Calculated properties

Q: What does DFT-r2SCAN give for SrMoO4 (strontium molybdate(VI)) [C2/m]?
A: The nearest neighbours (Mo–O) is 1.75 Å and the nearest neighbours (Sr–O) is 2.41 Å.

Task: estimate the GW (G0W0@r2SCAN) result for ordered Ga0.5Al0.5Sb [P-4m2].
Answer: calculated band gap 1.26 eV

Task: estimate the r2SCAN+rVV10 result for InSnBr2Cl [Imm2].
Answer: calculated least direct gap 0.84 eV

Q: What does DFT-r2SCAN give for SrPt2SnSb [P2_1/m]?
A: The formation energy is -0.85 eV per atom.